HSEsol run on Ti2CuPd5 (I4/mmm), -3.6% biaxial strain in the (001) plane, other dimensions held finished: calculated band gap = 0.00 eV
HSE06 run on RbMgSbI6 (P312), pressurized to 6 GPa finished: calculated band gap = 2.75 eV
GW (G0W0 from HSE06) run on BaZrAs2O8 (C2/m) finished: calculated band gap = 7.24 eV
HSE06 run on CaLa2SnC (P4/mmm) finished: calculated band gap = 0.00 eV
HSE06 run on InGaBP3 (P63mc), (0001) biaxial strain, ε = -3% finished: calculated band gap = 0.50 eV
HISS+SOC run on Pb3GeO8 (R-3) finished: calculated band gap = 0.93 eV
HSE06 run on Ba2Ca4Sr3Mg3 (C2/m) finished: calculated band gap = 0.00 eV
HSE06 run on Ba5RaAs3I3 (Cm) finished: calculated band gap = 1.90 eV